Calculated properties

Crystal  Case  Functional  Remark  Net Ir growth per cycle (400 °C) [atoms/nm²]
thermal ALD of iridium on the Ir(100) surface by sequential pulsing of (methylcyclopentadienyl)(1,5-cyclooctadiene)iridium(I) and N2H4  doses: 10 Pa for 2 s then 100 Pa for 10 s, with 5 s purges, cod: 1,5-cyclooctadiene  a mean-field microkinetic model on r2SCAN+rVV10//rev-vdW-DF2 (worse than guessing on published processes)  this model missed its lab check; the model has no sink for the precursor's carbon, so any that stays limits growth; self-limited growth  0.78